Computed values

The vacancy-Ga pair (VZn–GaZn) in ZnGaInO4 in P2/m (Ga and Zn ordered in rows, charge 0, spin 1/2, about Cs symmetry, nucleus: O with 1 Zn at 2.02 Å and 3 In at 2.15 to 2.19 Å, 2.71 Å from the atom with the most spin) was studied in HSE06 (remark: this charge is never the stable one), where its principal ¹⁷O hyperfine value (smallest in size) equals 6.72 MHz, its principal ¹⁷O hyperfine value (middle in size) equals 6.92 MHz, its principal ¹⁷O hyperfine value (largest in size) equals -25.2 MHz and its core-polarization part of the isotropic ¹⁷O hyperfine coupling equals 8.94 MHz. Within HSE06, P replacing O (PO) in α-quartz SiO2 (charge +1, spin 1, about C1 symmetry, nucleus: O with 2 Si at 1.59 to 1.64 Å, 3.09 Å from the atom with the most spin) (remark: the ground state is unsure) is found to have a principal ¹⁷O hyperfine value (smallest in size) of -5.60 MHz, a principal ¹⁷O hyperfine value (middle in size) of -6.07 MHz, a principal ¹⁷O hyperfine value (largest in size) of -16.8 MHz and a core-polarization part of the isotropic ¹⁷O hyperfine coupling of 2.92 MHz. The vacancy-Al pair (VN–AlSi) in sinoite (Si2N2O) (charge -1, spin 1/2, about C1 symmetry, nucleus: O with 2 Si at 1.62 to 1.65 Å, 3.69 Å from the atom with the most spin) was studied in HSE06, where its principal ¹⁷O hyperfine value (smallest in size) equals -32.5 MHz, its principal ¹⁷O hyperfine value (middle in size) equals -33.1 MHz, its principal ¹⁷O hyperfine value (largest in size) equals -41.6 MHz and its core-polarization part of the isotropic ¹⁷O hyperfine coupling equals 1.38 MHz. Within HSE06, a native O interstitial (O_i) in monoclinic HfO2 in P21/c (charge +1, spin 1/2, about C1 symmetry, nucleus: O with 3 Hf at 2.07 to 2.13 Å and 1 O at 2.20 Å, 2.2 Å from the atom with the most spin) is found to have a principal ¹⁷O hyperfine value (smallest in size) of -0.47 MHz, a principal ¹⁷O hyperfine value (middle in size) of -0.83 MHz, a principal ¹⁷O hyperfine value (largest in size) of -103 MHz and a core-polarization part of the isotropic ¹⁷O hyperfine coupling of 29.0 MHz. Within HSE06, Cu on Ti's site in anatase TiO2 in I41/amd (charge +2, spin 5/2, about Cs symmetry, nucleus: O with 1 Cu at 2.01 Å and 2 Ti at 2.08 to 2.16 Å, 2.01 Å from the atom with the most spin, mean of 2 alike) (remark: a lower, rearranged state exists) is found to have a principal ¹⁷O hyperfine value (smallest in size) of -3.57 MHz, a principal ¹⁷O hyperfine value (middle in size) of 14.1 MHz, a principal ¹⁷O hyperfine value (largest in size) of -65.0 MHz and a core-polarization part of the isotropic ¹⁷O hyperfine coupling of 27.4 MHz. Within HSE06, the O-H pair (O_i–H_i) in alpha-Al2O3 (charge 0, spin 1/2, about C1 symmetry, nucleus: O with 1 H at 1.00 Å and 2 Al at 1.82 to 1.95 Å, part of the defect, 1.86 Å from the atom with the most spin) (remark: this charge is never the stable one) is found to have a principal ¹⁷O hyperfine value (smallest in size) of -25.5 MHz, a principal ¹⁷O hyperfine value (middle in size) of -25.8 MHz, a principal ¹⁷O hyperfine value (largest in size) of -223 MHz and a core-polarization part of the isotropic ¹⁷O hyperfine coupling of 54.8 MHz. N replacing O (NO) in rutile GeO2 (charge +2, spin 1/2, about C1 symmetry, nucleus: O with 3 Ge at 1.84 to 1.90 Å, 2.47 Å from the atom with the most spin) was studied in HSE06 (remark: this charge is never the stable one), where its principal ¹⁷O hyperfine value (smallest in size) equals 2.77 MHz, its principal ¹⁷O hyperfine value (middle in size) equals 3.48 MHz, its principal ¹⁷O hyperfine value (largest in size) equals -5.01 MHz and its core-polarization part of the isotropic ¹⁷O hyperfine coupling equals 2.09 MHz. Within HSE06, the vacancy-N pair (VZn–NO) in ZnO (charge -2, spin 1/2, about Cs symmetry, nucleus: O with 3 Zn at 1.88 to 1.89 Å, 3.6 Å from the atom with the most spin, mean of 2 alike) is found to have a principal ¹⁷O hyperfine value (smallest in size) of -0.63 MHz, a principal ¹⁷O hyperfine value (middle in size) of -0.64 MHz, a principal ¹⁷O hyperfine value (largest in size) of -3.04 MHz and a core-polarization part of the isotropic ¹⁷O hyperfine coupling of 0.50 MHz. Within HSE06, Ge replacing Zr (GeZr) in monoclinic ZrO2 in P21/c (charge -1, spin 1/2, about C1 symmetry, nucleus: O with 3 Zr at 2.10 to 2.17 Å, 2.57 Å from the atom with the most spin) (remark: this charge is never the stable one) is found to have a principal ¹⁷O hyperfine value (smallest in size) of -47.7 MHz, a principal ¹⁷O hyperfine value (middle in size) of -47.9 MHz, a principal ¹⁷O hyperfine value (largest in size) of -75.3 MHz and a core-polarization part of the isotropic ¹⁷O hyperfine coupling of 6.90 MHz. An oxygen–magnesium divacancy (VO–VMg) in MgO (charge -1, spin 1/2, about C4v symmetry, nucleus: O with 6 Mg at 2.09 to 2.14 Å, 2.09 Å from the atom with the most spin, mean of 4 alike) was studied in HSE06, where its principal ¹⁷O hyperfine value (smallest in size) equals -18.5 MHz, its principal ¹⁷O hyperfine value (middle in size) equals -18.5 MHz, its principal ¹⁷O hyperfine value (largest in size) equals -29.2 MHz and its core-polarization part of the isotropic ¹⁷O hyperfine coupling equals 2.49 MHz. Al replacing Zr (AlZr) in ZrHfO4 in Pc (polar orthorhombic phase, Hf and Zr in alternate (001) planes, charge +1, spin 1, about C1 symmetry, nucleus: O with 1 Al at 1.93 Å, 2 Hf at 2.13 to 2.42 Å and 1 Zr at 2.32 Å, 2.7 Å from the atom with the most spin) was studied in HSE06 (remark: a lower, rearranged state exists), where its principal ¹⁷O hyperfine value (smallest in size) equals 0.86 MHz, its principal ¹⁷O hyperfine value (middle in size) equals 1.35 MHz, its principal ¹⁷O hyperfine value (largest in size) equals -9.05 MHz and its core-polarization part of the isotropic ¹⁷O hyperfine coupling equals 2.84 MHz.